| formula | space group | system | method | result |
|---|---|---|---|---|
| Ag3Pd3InSb | Imm2 | +1.2% biaxial strain in the (010) plane | PBEsol | density of states within about 0.2 eV of the Fermi level 0.381 states/eV per atom; energy relative to the unstrained cell 2.888 meV/atom; mean in-plane stress, positive in tension 2.214 GPa |
| SiH3F2NOS | P-1, #2 | at a pressure of 0.5 GPa | r2SCAN+D3(BJ) | mean electron effective mass 0.83 m_e |